First-principles data

Within MS1, monoclinic Nb$_{2}$CdMgS$_{7}$ [C2] is found to have a ΔE$_{f}$ of -0.79 eV/atom.
Within r2SCAN+rVV10, TiIrRhSn [I-4m2] is found to have a ΔE$_{f}$ of -0.75 eV/atom.
Within PET-OMat-S (machine-learned potential), Mg2Sc2Au4B [I4/mmm] is found to have a ΔE$_{f}$ of -0.37 eV/atom.
Within AM05, orthorhombic ordered Cd$_{0.4}$Hg$_{0.6}$S$_{0.6}$Se$_{0.4}$ [Imm2] (remark: doubtful: it includes the strain energy of another functional's geometry) is found to have a ΔE$_{f}$ of -0.33 eV/atom.
tetragonal Re$_{5}$V$_{3}$ [P4/mmm] was studied in HSE06 hybrid DFT, where its ΔE$_{f}$ equals -0.39 eV/atom.
Within r2SCAN meta-GGA, cubic BiKRbCs [F-43m] is found to have a ΔE$_{f}$ of -0.51 eV/atom.
Within RPA@PBEsol, cubic InCo$_{2}$Hf [Fm-3m] (remark: doubtful: it includes the strain energy of another functional's geometry) is found to have a ΔE$_{f}$ of -0.27 eV/atom.
Within DFT-LDA, tetragonal RhRu [I4$_{1}$/amd] (remark: doubtful: it includes the strain energy of another functional's geometry) is found to have a ΔE$_{f}$ of 0.07 eV/atom.